Calculated properties

CH3 adsorbed on Ru(0001) precovered with 2.9 CH2CHCH2 per nm², 1.02 nm² cell
functional: rev-vdW-DF2
remark: this method missed its lab check on clean surfaces
ΔE$_{ads}$ (negative for stable adsorption): -2.33 eV
adsorption energy difference from the bare surface (positive if weaker): 0.16 eV

NH2 adsorbed on bare RuO2(110), coverage 0.85 per nm², intact
functional: r2SCAN+rVV10
remark: this method missed its lab check; the slab's magnetism is unchecked; the slab's magnetism is probably much exaggerated
binding energy to the surface (negative if bound): -2.57 eV